DFT results

ωB97M-V//ωB97X-D3(BJ) gives the gas-phase dissociation SbCl2(NHtBu)⁻ → SbCl(NHtBu)⁻ + Cl (remark: not checked against measurements) an E_diss at 0 K of 3.43 eV.
HSE06 on r2SCAN+rVV10 geometries gives Lu-doped antipolar orthorhombic Pbca Hf0.5Zr0.5O2 with 6.25% Lu on the cation sites and 1.56% charge-compensating O vacancies on the O sites (Hf15Zr15Lu2O63 SQS supercell, one configuration, matched to the polar phase's (001) plane at -2% biaxial strain, own lowest-energy orientation) (remark: not checked against measurements) a ΔE relative to the polar Pca2_1 film of -42.7 meV per formula unit.
r2SCAN gives a Ga atom (bonded to 4 O; 3.69 Å from the defect) at interstitial H (charge +1; as a hydroxyl; nearest metals Zn at 2.4 Å, In at 2.5 Å, Zn at 2.5 Å, In at 2.6 Å and Zn at 2.7 Å) in a-InGaZnO (In:Ga:Zn = 1:1:4) (remark: such values missed their lab check; a learned potential made the glass; includes a lasting rearrangement of the glass) a ⁷¹Ga NMR quadrupolar coupling parameter C_Q of -27.3 MHz and a quadrupolar asymmetry of 0.39.
DD-r2SCAN gives the (Mg_{Al} + Mg_{Al}) complex in α-aluminium oxide (R-3c) (charge-state-specific ground-state geometry) (remark: the supercell may bias an open shell's anisotropy; not checked against measurements) a ∂E^f/∂ε_biax, (001) plane, tensile ε > 0, q = -1, EF = VBM of -349 meV/%, a lowest slope of formation energy vs. tensile strain among defect orientations, uniaxial stress along [100], charge -1, Fermi level at the valence band maximum of -136 meV/% and a max. dE_f/dε over orientations (uniaxial stress ∥ [100], tensile ε > 0, q = -1, EF = E_VBM) of -101 meV/%.
rev-vdW-DF2 gives CH3CH2OH adsorbed on CH2CHCH2-precovered Rh(111) with 3.0 CH2CHCH2 per nm² (surface cell area 1.01 nm²) (remark: this method missed its lab check on clean surfaces; it binds differently on the clean surface) a change in adsorbate binding energy from the clean surface (positive = weakened, negative = strengthened) of 0.15 eV.
HSE06-D3//r2SCAN+rVV10 gives Ta(NMe2)5 adsorbed on bare GaN(10-10) (coverage 0.55 per nm², intact) (remark: not checked against measurements; at best metastable, as a reacted form is lower in r2SCAN+rVV10) an energy of adsorption, negative when adsorption is favorable of -2.72 eV.
LC-ωPBE predicts that a near-interface Ge dangling bond with two Si and one Ge back-bonds at SiO2 on strain-relaxed Si0.25Ge0.75(001) (1.4 Å into the Si0.25Ge0.75 from interface 1, total charge 0, reaction: Ge• + NH3 → Ge-NH2 + H) (remark: one path at one site in one model; the bonds that change differ from those named; the released atom ends up bonded, not free; an end point may not be fully relaxed; the path dips below its start; not checked against measurements) has a ΔEIS vs. DB⁰ + NH3(g) of 0.48 eV.
LC-ωPBE-D3(BJ)/SMD//B3LYP-D4 gives F⁻ attack on SiH3-OH with Si–O bond breaking in aqueous medium (microsolvated by 3 extra waters, 1 mol/L etchant, associative route) (remark: this method missed its lab check) a ΔG of the product complex vs. separated reactants (25 °C) of 87.5 kJ mol⁻¹.